Simulation summary

CrCdO$_6$I (P312, No. 149), (11$\bar{2}$0)-oriented surface, film thickness 10.2 Å by r2SCAN (remark: not the ground state) => specific surface energy 0.76 J m-2
Ta$_2$Pt$_3$S$_2$Se$_8$ (P$\bar{1}$, No. 2), antimony-on-tantalum substitution, on 1 of 4 sublattice sites by r²SCAN+rVV10 (remark: doubtful: it includes the strain energy of another functional's geometry) => energy of substitution 2.46 eV
NaGaSi (P6$_3$/mmc, No. 194) by r²SCAN+D3(BJ) => hole eff. mass (directional harmonic avg.) 0.200 mₑ
Mo$_2$Ir$_3$B$_5$ (Imm2, No. 44), neutral carbon in an interstitial position, supercell size: 50 atoms, reference: pure elements by rMS-RPBEl (remark: doubtful: it includes the strain energy of another functional's geometry) => energy of formation 3.51 eV
C$_2$N$_2$H$_5$Cl (Cmc2$_1$, No. 36) by HSE06+D3 (remark: doubtful) => electron effective mass 2.85 mₑ
CuAl2-type AgIn$_2$, vanadium-on-indium substitution, on 1 of 16 sublattice sites by MS0 (remark: doubtful: it includes the strain energy of another functional's geometry) => energy of substitution 0.93 eV
Ge$_3$C (R$\bar{3}$m, No. 166) by PBEsol (remark: without LO-TO splitting) => highest optical phonon frequency at Γ 636 cm^-1
In$_5$AlN$_2$As$_4$ (P3m1, No. 156), silicon-on-arsenic substitution (site 1 of 4), on 1 of 12 sublattice sites by r2SCAN => electronic density of states near the Fermi level (within about 0.4 eV) 0.118 states/eV per atom